Calculated properties

PET-OMat-S (machine-learned potential) predicts that Ge4 Sc8 Se3 Te1 [R-3m] (constrained to the Sc8Si4TeSe3 lattice) has a C44 of 61.35 GPa, a Poisson's ratio (Voigt–Reuss–Hill average) of 0.269, a longitudinal sound speed in the polycrystalline material of 5.153 km/s, a polycrystalline transverse sound velocity of 2.895 km/s and a θ_D from elastic constants of 345.9 K.
SevenNet-l3i5 (machine-learned potential) predicts that Al3 Hf1 Ni1 Pt2 Zr2 [Ima2] has a Voigt–Reuss–Hill shear modulus of 22.38 GPa, a Young's modulus (Voigt–Reuss–Hill average) of 63.85 GPa, a highest Γ-point phonon frequency of the simulation cell of 310.2 cm⁻¹, a Poisson's ratio (Voigt–Reuss–Hill average) of 0.427, a longitudinal sound speed in the polycrystalline material of 4.292 km/s and a polycrystalline transverse sound velocity of 1.534 km/s.
optB88-vdW predicts that S1 Se7 V4 [P3m1] (spin-paired calculation) has a density of electronic states g(E) within roughly 0.4 eV on either side of the Fermi level of 0.685 states/eV per atom.
PET-OMat-S (machine-learned potential) gives Fe2 Sc1 Ti1 [P4/mmm] a lowest optical phonon frequency at Γ (imaginary shown as negative) of 133.8 cm⁻¹.